Calculated properties

crystal  case  theory  remark  lowest-energy charge state over the entire Si₀.₇₅Ge₀.₂₅ bandgap [e]
Si dangling bond (backed by three O) with added F near the interface of SiO2 on Si0.75Ge0.25(001) strained to Si  z = 3.6 Å into amorphous SiO₂, with z = 0 at interface 2  HISS  one site in one model; shallow levels aren't counted; a lower structure may be missing  0.00